First-principles data

We ran r2SCAN+rVV10 on the reaction Si-H* + SiMe3(NMe2) → Si-SiMe3* + HNMe2 (ligand exchange on a hydrogen-ended surface) on Si(111) saturated with one H on every outermost Si atom (1.15 nm² cell) and found that its zero-point energy correction to the activation energy from the adsorbed state is 0.10 eV, its zero-point correction to ETS, with the separated reactants as the zero of energy is 0.10 eV, its ΔE_ZPE of adsorption, prior to reaction is 0.00 eV and its ZPE correction to the reaction energy, separated reactants → separated products is 0.11 eV.